{"formula": "2-atom molybdenum cluster adsorbed on the (2×1)-reconstructed Si(100) surface passivated by one NH₂ and one H per dimer, with all NH₂ aligned on one side of the row", "case": "lowest-energy configuration found, surface reaction allowed", "xc": "rev-vdW-DF2", "remark": "the same calculation in r2SCAN+rVV10 missed its lab check; may include a change of the surface itself; an atom lies within the surface; it reacts with the surface, and a lower structure may well be missing", "energy per atom above the bulk-metal reference [eV]": 2.24, "mean adsorption energy per atom relative to free atoms (positive = exothermic) [eV]": 4.52}
{"formula": "Cu_5 cluster on the bare TiN(111) surface with Ti as the outermost layer", "case": "putative global minimum, unreacted with the surface", "xc": "DFT (PBEsol)", "remark": "the same calculation in r2SCAN+rVV10 missed its lab check; a larger cell may hold a lower, longer shape; the slab's magnetism may be an artefact", "energy per atom above the bulk-metal reference [eV]": -0.03, "mean adsorption energy per atom relative to free atoms (positive = exothermic) [eV]": 4.11, "E_frag (3 + 2 atoms, fragments adsorbed) [eV]": 0.47}
{"formula": "Ru_6 cluster on the clean m-HfO₂(1̄11) surface", "case": "putative global minimum, unreacted with the surface", "xc": "DFT (PBEsol)", "remark": "the same calculation in r2SCAN+rVV10 missed its lab check", "energy per atom above the bulk-metal reference [eV]": 2.40, "mean adsorption energy per atom relative to free atoms (positive = exothermic) [eV]": 5.37, "E_frag (4 + 2 atoms, fragments adsorbed) [eV]": 4.30, "E_frag (3 + 3 atoms, fragments adsorbed) [eV]": 4.61}
{"formula": "4-atom tungsten cluster on an unsupported MoS₂ monolayer with one out of 16 upper-layer S atoms missing", "case": "putative global minimum, unreacted with the surface", "xc": "r2SCAN+rVV10", "remark": "this method missed its lab check; rests on an intact structure that is metastable against reacting with the surface", "energy per atom above the bulk-metal reference [eV]": 3.08, "mean adsorption energy per atom relative to free atoms (positive = exothermic) [eV]": 5.27}